{"compound": "Mg₃LaSc₂", "space_group": "P4/mmm", "method": "mBEEF", "enthalpy of formation [eV atom⁻¹]": -0.07}
{"compound": "MgTiF6", "space_group": "P-31c", "method": "PBEsol", "enthalpy of formation [eV atom⁻¹]": -3.45}
{"compound": "C₂H₄Bi₄", "space_group": "Cc", "method": "PBEsol+D3", "remark": "doubtful: it includes the strain energy of another functional's geometry", "enthalpy of formation [eV atom⁻¹]": 0.32}
{"compound": "Mg₂VSb₃", "space_group": "Cmcm", "method": "SCAN", "remark": "doubtful: it includes the strain energy of another functional's geometry", "enthalpy of formation [eV atom⁻¹]": 0.05}
{"compound": "Ti₂PtAl₃", "space_group": "R3̄m", "method": "RPA@r2SCAN", "enthalpy of formation [eV atom⁻¹]": -0.67}
{"compound": "Ca₂GeAs₂", "space_group": "Cmc2₁", "method": "r²SCAN", "enthalpy of formation [eV atom⁻¹]": -0.94}
{"compound": "Pb₃SeTe₂", "space_group": "P3̄m1", "method": "LDA", "enthalpy of formation [eV atom⁻¹]": -0.41}
{"compound": "Ir₃Ni₂Cu", "space_group": "P3m1", "method": "PBEsol", "enthalpy of formation [eV atom⁻¹]": 0.09}
{"compound": "Hf3Sb4", "space_group": "I4/mmm", "method": "LAK", "remark": "doubtful: it includes the strain energy of another functional's geometry", "enthalpy of formation [eV atom⁻¹]": -0.29}
{"compound": "WVSSe₂Te", "space_group": "P3m1", "method": "rev-vdW-DF2", "enthalpy of formation [eV atom⁻¹]": -0.56}
{"compound": "KSbI₄", "space_group": "C2/m", "method": "HSE06+D3(BJ)", "enthalpy of formation [eV atom⁻¹]": -1.06}
{"compound": "Ti₈CuPdZn₂", "space_group": "I4/mmm", "method": "HSE06", "remark": "doubtful: it includes the strain energy of another functional's geometry", "enthalpy of formation [eV atom⁻¹]": -0.25}